Calculations on Pb6SSe3Te2 [#156] with MACE-MPA-0 (machine-learned potential) yield a compression modulus of 42 GPa.
Calculations on In2GaAs3 [I-4m2] with MACE-MPA-0 (machine-learned potential) yield a compression modulus of 54 GPa.
Calculations on pyrite-type PtSb2 [Pa-3] with PBE yield a compression modulus of 102 GPa.
With EAM (force field), we obtain for intermetallic PtCuAl3 [#156] (remark: doubtful: it relaxed to a cell whose proportions differ from the given one's by over 8%) a compression modulus of 87 GPa.